formula	theory	remark	result
the reaction CH2CH* → CH2C* + H* on Ru(10-15)	harmonic transition-state theory on RPBE//rev-vdW-DF2	-	lg(k_fwd/s⁻¹) at 200 °C 12.5; lg(k_fwd/s⁻¹) at 300 °C 12.7; lg(k_fwd/s⁻¹) at 400 °C 12.8; log10 kb (s⁻¹ per site, unit coverages) at 300 °C 6.0
MoOCl4(ads) → MoCl4(ads) + O(ads) on the Mo(321) surface	harmonic transition-state theory on RPBE//rev-vdW-DF2	it probably has a faster way to split; only an estimate, as no saddle converged; further bonds break past the saddle	lg(k_fwd/s⁻¹) at 200 °C 10.7; lg(k_fwd/s⁻¹) at 300 °C 11.0; lg(k_fwd/s⁻¹) at 400 °C 11.2; log10 kb (s⁻¹ per site, unit coverages) at 300 °C 4.8; log10 of the reaction probability per incident gas molecule at 300 °C 0.0